The point defect Sn_N in AlN2Ti (I4_1/amd) (an ordered alloy) was studied in r2SCAN (remark: not checked against measurements), where its solution energy of Sn relative to bulk Sn and N2 equals 13.98 eV.
Au on Si's site in TaSi2 (P6222) (rich limits set by the pure elements or spontaneous vacancies, ignoring other compounds) was studied in r2SCAN (remark: not checked against measurements), where its defect formation energy of dissolved Au, Ta-rich chemical potentials, bulk Au reference equals 0.84 eV and its defect formation energy of dissolved Au, Si-rich chemical potentials, bulk Au reference equals 1.53 eV.